Simulation summary

[DFT (PBE)] lithium tantalum osmium oxide (Li2TaOsO6) in R3, +2.4% (0001) biaxial strain, out-of-plane dimension fixed: total magnetic moment per atom = 0.26 μ_B/atom
[revTPSS] MnFeCo3Ni3 in P-4m2, +2% biaxial strain in the (001) plane: total magnetic moment per atom = 1.58 μ_B/atom
[DFT (PBE)] V3Te2Se in P-6m2: total magnetic moment per atom = 0.98 μ_B/atom
[DFT (PBEsol)] intermetallic AgCo2Sn in F-43m: total magnetic moment per atom = 0.72 μ_B/atom
[DFT (PBE)] La3TiAl2O9 in P4/mmm: total magnetic moment per atom = 0.04 μ_B/atom
[DFT (PBEsol)] RuAg2 in Fm-3m: total magnetic moment per atom = 0.62 μ_B/atom
[DFT (PBEsol)] O3-type sodium chromite, ε_[1-100] = -2%, uniaxial (remark: not the ground state): total magnetic moment per atom = 0.75 μ_B/atom
[DFT (PBEsol)] K2RhF6 in P-3m1: total magnetic moment per atom = 0.11 μ_B/atom